Computed values

[r2SCAN+SOC] V2Pd3 (I4/mmm): magnetic anisotropy constant = 0.057 MJ/m³, magnetic anisotropy energy = 0.013 meV per magnetic atom
[HSE] stannite Cu2ZnGeS4 (I-42m), Ge on Zn's site (remark: further charges may be stable): transition level above valence band (+2/+1) = 0.32 eV, transition level below conduction band (+2/+1) = 1.32 eV, transition level above valence band (+1/0) = 0.43 eV, transition level below conduction band (+1/0) = 1.21 eV
[r²SCAN] Ba2Mg3Pt2 (C2/m, #12): field gradient Vzz (Pt) = 19.0 ×10²¹ V/m², field gradient's asymmetry (Pt) = 0.65
[r²SCAN] La12MgSi5 (Immm): states at Fermi level = 0.63 per eV per atom, unenhanced Sommerfeld coefficient = 26.8 mJ/(mol K²)
[r²SCAN] VPdSi (Pnma): Neel temperature = 534 K
[r2SCAN+SOC] ScInS3 (Cmc21): undoped Seebeck coefficient (900 K) = 264 μV/K
[HSE06+SOC] Y4MgSe7 (Cm, #8): undoped Seebeck coefficient with scattering by density of states (600 K) = -69 μV/K
[r2SCAN+rVV10 with HSE06 band edges] Cmme Pb2OClF(010) on Pna21 BiInO3(110) (remark: this method missed its lab check): conduction offset (film less substrate) = -0.66 eV
[HSE] TbBr (R-3m) (remark: 4f moments left out): sizes of the largest moments within atomic spheres (Tb) = 0.14 μB
[r²SCAN] Pt2Te (P63/mmc, #194): field gradient Vzz (Pt) = -11.3 ×10²¹ V/m², field gradient's asymmetry (Pt) = 0.00
[r2SCAN+SOC] Ta2MnPd9 (P4/mmm, #123): orbital moments (spins along c, Mn) = 0.017 μB, orbital moments (spins along a, Mn) = 0.014 μB
[r2SCAN+SOC] PdGeS3 (C2/m, #12) (remark: The undoped crystal's own electrons and holes change the coefficient by 10 μV/K or more up to 10¹⁸ per cm³ at 900 K, and the second set's often at heavier doping and lower temperature too. Those values hang on the gap, and on giving electrons and holes the same relaxation time. r2SCAN usually makes a gap too narrow. HSE06 gives these bands a gap of 2.22 eV): undoped Seebeck coefficient (600 K) = -555 μV/K
[r²SCAN] YbMgNi4 (F-43m, #216): states at the Fermi level per eV per atom of its element (Yb 5d) = 0.42, states at the Fermi level per eV per atom of its element (Yb 4f) = 3.26, states at the Fermi level per eV per atom of its element (Ni 3d) = 0.87
[r2SCAN with HSE06 band edges] PbTi3O7 (P21/m, #11), titanium self-interstitial, at the allowed chemical potentials that minimize its formation energy (remark: further charges may be stable): formation energy with Fermi level at valence band top (charge +2) = -1.27 eV
[r²SCAN] VFeCoIr (Pmmm, #47): quadrupole coupling size (Ir) = 216 MHz, highest NQR line (Ir) = 108 MHz
[r2SCAN+rVV10] PtS2O6F2 (P-3, #147): rms displacement at 298 K (F, c) = 0.125 Å, rms displacement at 298 K (F, perpendicular to c) = 0.188 Å